Calculated properties

When the point defect Ag_Si in diamond cubic silicon in Fd-3m (charge -1, spin 1, about C3v symmetry, nucleus: Si with 4 Si at 2.35 to 2.36 Å, 6.02 Å from the atom with the most spin, mean of 3 alike) is calculated with PBEsol on HSE06 geometries (remark: the ground state is unsure; the isotropic part lacks core polarization), the A_iso(²⁹Si) is -7.68 MHz and the ²⁹Si dipolar hyperfine coupling T (A∥ = a_iso + 2T) is -1.39 MHz. When the reaction O-H* + Hf(NMe2)4 → O-Hf(NMe2)3* + HNMe2 (Hf(NMe2)4 = tetrakis(dimethylamido)hafnium) at a full inhibitor layer of (dimethylamino)trimethylsilane (bound by SiMe3(NMe2) + H* → SiC3H9* + C2H7N; 2.7 per nm²) on amorphous WO3 with 4.1 OH per nm² (a model of tungsten's native oxide) (1.46 nm² cell) is calculated with optB88-vdW//r2SCAN+rVV10 (remark: not checked against measurements; a surface atom is drawn up, over an unknown barrier; one patch of a glass that a learned potential made), the reaction energy to the adsorbed products, relative to the separated reactants is 0.33 eV and the reaction energy between isolated reactants and isolated products is 1.23 eV. When the surface reaction OCHC(O)O(ads) + O(ads) → OC(O)CO(ads) + OH(ads) on Cu(111) is calculated with RPBE//rev-vdW-DF2, the barrier height from the separately adsorbed reactants is 0.85 eV. We ran PBEsol ΔSCF on r2SCAN geometries on a vacancy of O next to interstitial H in Si2N2O in Cmc21 (charge -1, atom: N with 3 Si at 1.69 to 2.02 Å, 2.6 Å from the defect) (remark: such values missed their lab check) and found that its N 1s core-electron binding energy shift (ΔCEBE) relative to the pristine lattice is -1.58 eV. When the etch step (*NH)(*O)2SiF + CH3F(g) → (*NH)(*O)SiF2 + *OCH3 (CH3F breaking the Si-O back bond; NH in place of one of the site's O neighbours) on α-cristobalite SiO2(101) with 4.9 single silanols per nm² (1.63 nm² cell) is calculated with HSE06-D3(BJ)//r2SCAN+rVV10 (remark: not checked against measurements), the reactant adsorption energy (negative if bound) is -0.41 eV, the reaction energy ΔEr (product relative to isolated reactants) is 1.11 eV and the energy of reaction from isolated reactants to product at the most favorable site sampled is 0.35 eV. When Cu2Al3 in P-3m1 (0.2 at.% excess Cu) is calculated with PBEsol + transition-state theory with r2SCAN vibrations (remark: the same calculation in r2SCAN missed its lab check on diffusion in compounds; a lower path may exist), the local Arrhenius slope −kB ∂ln D/∂(1/T) at 300 °C for net-transport, non-tracer D of whole formula units along c is 1.39 eV, the log10 of the mass-transport (not tracer) diffusion coefficient of whole formula units in cm²/s at 100 °C along the c axis is -20.1, the log10 of the mass-transport (not tracer) diffusion coefficient of whole formula units in cm²/s at 300 °C along the c axis is -13.4 and the log10 of the mass-transport (not tracer) diffusion coefficient of whole formula units in cm²/s at 400 °C along the c axis is -11.6. When the gas-phase dissociative electron attachment e⁻ + BCl(PH3) → B(PH3) + Cl⁻ is calculated with CCSD(T)//ωB97X-D3(BJ) (remark: not checked against measurements; a ground state's spin is unsure; the neutral has a lower form), the thermodynamic threshold (T = 0 K) is 1.31 eV. We ran LC-ωPBE-D3(BJ)/SMD//B3LYP-D4 on HF-induced Si-Cl cleavage in Si(SiH3)3-Cl (halogen-etched Si cluster model, aqueous) (3 further explicit waters, etchant at 1 mol/L, associative path) (remark: this method missed its lab check; the change with temperature is unreliable; rough, as its top isn't a saddle; a lower path may exist) and found that its log10(k_Eyring/s⁻¹) per bond at 80 °C with 1 mol/L etchant is 1.5. When the reaction Ni* + 2 Cl* + 2 CH4(g) → Ni(CH3)2(g) + 2 HCl(g) at the added Ni atom (originally bonded to 4 Cl) on NiCl2(10-14) with a single extra NiCl2 formula unit (1.44 nm² cell) is calculated with HSE06-D3(BJ)//r2SCAN+rVV10 (remark: r2SCAN+rVV10 missed its lab check on which materials etch; another spin state is close in energy), the overall reaction energy per atom removed is 5.31 eV. We ran r2SCAN+rVV10 on Pca2₁ Hf0.5Zr0.5O2 with 3.12% Al on cation sites and 1.56% F on anion sites (stress-free, one quasi-random Zr16Hf15AlO63F cell, uniform polarization reversal with oxygen crossing the cation planes, through Pbcm) (remark: not checked against measurements) and found that its polarization switching barrier is 141.2 meV per formula unit, its reaction energy of polarization switching, E_final − E_initial, without dopant rearrangement is 1.2 meV per formula unit and its spontaneous polarization Ps (half the switched charge along c) is 69.4 μC cm⁻². When the initial uptake of tricarbonyl(cycloheptatriene)molybdenum after the inhibitor acetic acid (100 Pa; a layer with a one-molecule gap in each cell wherever it stays) on bare TiN(100) versus amorphous Al2O3 with 7.2 OH per nm² (precursor at 10 Pa) is calculated with transition-state theory on optB88-vdW//r2SCAN+rVV10 (no better than guessing on published processes) (remark: r2SCAN+rVV10 missed its lab check on sticking probabilities; first steps on ideal surfaces, not a film's selectivity; one patch of a glass that a learned potential made; the limits are for a further step that takes 1 s or no time; the slab has a lower form; this approach missed its lab check on selectivity; uptake on Al2O3 is rough; uptake on TiN(100) is rough), the lower-bound estimate of the decadic logarithm of the uptake-rate ratio of TiN(100) to Al2O3 at 150 °C is 0.1, the lower-bound estimate of the decadic logarithm of the uptake-rate ratio of TiN(100) to Al2O3 at 250 °C is -2.4, the lower-bound estimate of the decadic logarithm of the uptake-rate ratio of TiN(100) to Al2O3 at 350 °C is -3.7, the log10(r_TiN(100)/r_Al2O3) upper bound (150 °C) is 11.5, the log10(r_TiN(100)/r_Al2O3) upper bound (250 °C) is 9.1 and the log10(r_TiN(100)/r_Al2O3) upper bound (350 °C) is 7.5. We ran LDA on Sr-alloyed rock-salt MgO containing 1 Sr in place of Mg per 16 formula units (stress-free, space group Im-3m, pseudocubic axes a ≤ b ≤ c) (remark: not checked against measurements) and found that its lattice parameter a is 4.241 angstrom, its lattice constant b is 4.241 angstrom, its c is 4.241 angstrom and its V per formula unit is 19.07 Å³. We ran transition-state theory on r2SCAN+rVV10 (no better than guessing on published processes) on the initial uptake of TiCl4 with no inhibitor on bare Ru(0001) versus amorphous TiO2 with 4.1 OH per nm² (precursor at 10 Pa) (remark: this method missed its lab check on sticking probabilities; first steps on ideal surfaces, not a film's selectivity; one patch of a glass that a learned potential made; this approach missed its lab check on selectivity; uptake on Ru(0001) may be too high; uptake on TiO2 may be too high) and found that its log10 of the relative uptake rate on Ru(0001) versus TiO2 at 150 °C is 0.0, its log10 of the relative uptake rate on Ru(0001) versus TiO2 at 250 °C is 0.0 and its log10 of the relative uptake rate on Ru(0001) versus TiO2 at 350 °C is 0.0. When the reaction O-Hf(C5H5)(NMe2)2* + H2O → O-Hf(C5H5)(NMe2)(OH)* + HNMe2 (co-reactant's ligand exchange; following O-H* + HfCp(NMe2)3 → O-Hf(C5H5)(NMe2)2* + HNMe2; the grafted Hf is bonded to two O of the surface) on hydroxylated monoclinic ZrO2(-111), with 4.5 bridging OH per nm² (1.33 nm² cell) is calculated with transition-state theory on rev-vdW-DF2//r2SCAN+rVV10 (remark: r2SCAN+rVV10 missed its lab check on barriers; a higher saddle may lie on the way; the barrier may be largely the molecule's release from another site), the log10[k(400 °C)/s⁻¹], starting from the adsorbed state is 6.9. We ran RPBE on the bcc Ta(110) / fcc Cu(111) junction (the lowest in energy of 3 small samples, listed from the bottom up, matched at 10:14 surface cells, strained by up to 1.6%, each crystal's close-packed rows turned from the last one's by 9°, with about 50% of the atoms exchanged at random between the two interfacial planes) (remark: the same calculation in r2SCAN missed its lab check; the mixing is imposed, and needn't be stable) and found that its Wad (Cu on Ta, demixing energy included) is 2.02 J/m². When the γ-line for a rigid shift of 1/2[1-10] on the (111) plane of aluminum antimonide (AlSb) in F-43m (in the shuffle set) is calculated with HSE06 on r2SCAN geometries (remark: not checked against measurements), the γus (normal relaxation only) is 1021 mJ/m². When the initial uptake of BCl3 with no inhibitor on bare Si(100), with buckled dimers (p(2×2)) versus amorphous SiO2 with 4.1 OH per nm² (precursor at 10 Pa) is calculated with transition-state theory on rev-vdW-DF2//r2SCAN+rVV10 (no better than guessing on published processes) (remark: this method missed its lab check on sticking probabilities; first steps on ideal surfaces, not a film's selectivity; one patch of a glass that a learned potential made; the slab has a lower form; this approach missed its lab check on selectivity; uptake on bare Si may be too high), the Δlog₁₀(uptake rate) at 400 °C (bare Si minus SiO2) is 0.5. When CH3I(ads) on Al3Ti(110) with Al termination is calculated with detailed balance with unit sticking on rev-vdW-DF2 (remark: this method missed its lab check on binding energies), the log10 of the desorption rate constant in s⁻¹ at 200 °C is 10.7, the log10 of the desorption rate constant in s⁻¹ at 300 °C is 11.3 and the log10 of the desorption rate constant in s⁻¹ at 400 °C is 11.7. We ran r2SCAN+rVV10 on the reaction [C6H6N]* + W(CO)6 → [C6H6N]W(CO)5* + CO at a full inhibitor layer of aniline (bound by aniline + OH* → C6H6N* + H2O; 4.5 per nm²) on amorphous Al2O3 with 7.2 OH per nm² (1.11 nm² cell) (remark: not checked against measurements; a structure isn't fully relaxed; from a constrained structure, not a true saddle; one patch of a glass that a learned potential made; the slab has a lower form) and found that its transition-state energy referenced to the reactants at infinite separation is 4.48 eV and its surface reaction barrier starting from the adsorbed state is 4.83 eV. When the reaction Si-C + HF → Si-F + H-C of one molecule with one Si-C bond in OSG network (SiCOH) of composition Si32C16O48H32 whose bridging units are 25% CH2 (at one 1.87 Å bond picked for a low product, with the attacked Si bonded to 2 O and 2 C, and the leaving C to 2 H and 2 Si at angles of 107°, 111° and 116° to the bond) is calculated with PBE0-D3(BJ) on r2SCAN+rVV10 geometries (remark: the glass is a bond-switching model), the calculated Γ-point band gap of the cell before the molecule is introduced is 7.13 eV, the calculated Γ-point band gap of the supercell in the pre-reaction complex is 7.24 eV, the calculated zone-center band gap of the transition-state supercell is 7.26 eV and the calculated Γ-point electronic gap of the cell in the reaction's final state is 7.38 eV. When W in Im-3m (in shear on (123) along [11-1], other stresses relaxed) is calculated with PBEsol, the true shear stress at a shear strain of 1.4% is 2.29 GPa, the true shear stress at a shear strain of 3.5% is 5.69 GPa, the true shear stress at a shear strain of 7% is 10.9 GPa, the true shear stress at a shear strain of 10.5% is 15.1 GPa, the true shear stress at a shear strain of 14% is 18.1 GPa and the true shear stress at a shear strain of 17.5% is 19.9 GPa. When an extra N atom at an interstitial site in a stack of monoclinic HfO2(010) between Mo(110) electrodes (1.4 Å from the electrode's outer plane at interface 1, 9.4×10¹³ per cm²) is calculated with LAK (remark: one site in one model), the number of electrons transferred from the defect to the electrode (Bader) is -1.30 and the net atomic charge of N from Bader analysis is -1.71 e. When the HF + GeHF2(SiH3) reaction yielding GeF3(SiH3) + H2 in water (undissociated molecules at 1 mol/L in pure water, no explicit solvent) is calculated with r2SCAN-D4/SMD//B3LYP-D4 (remark: checked against only a few measurements; the continuum hydrates HF too weakly), the ΔG_rxn at 25 °C is -50.6 kJ mol⁻¹. When the gas-phase dissociative electron attachment e⁻ + IrCl2(NH2) → IrCl(NH2)⁻ + Cl is calculated with r2SCAN-D4//ωB97X-D3(BJ) (remark: not checked against measurements), the thermodynamic threshold (T = 0 K) is 1.25 eV.